Calculated properties

1. isolated GaN(11-20) slab of 10 cation planes built from the P6_3mc wurtzite phase, with 3 H2O taken up on each face per 29 Å² cell: r²SCAN+rVV10 (remark: not checked against measurements) mean bond distance from surface O to its 3 nearest-neighbor cations 1.92 Å, mean Bader charge q$_B$ of μ_3-O at the surface -1.32 e
2. a free-standing (001) film of 6 cation layers cut from polar orthorhombic (Pca21) Hf0.5Zr0.5O2, polar axis c, Hf and Zr in alternate planes, with 3 H2O taken up on each face per 26 Å² cell, faces named by its polarization as cut: r²SCAN+rVV10 (remark: not checked against measurements; the film left that phase as it relaxed, and what it became depends on the search) mean M–(μ_3-O) bond distance on the face with positive bound charge 2.08 Å, average Bader charge of O_3c on the P+ surface -1.29 e